Computed values

Task: estimate the r²SCAN result for Ag replacing Si at the (110) twin boundary in NiSi with the MnP structure (solute at the most compressed Si site of the GB, 1 atom per 0.68 nm²) (remark: not checked against measurements).
Answer: segregation energy from substitutional solution in the NiSi bulk (negative when the solute is bound) -0.52 eV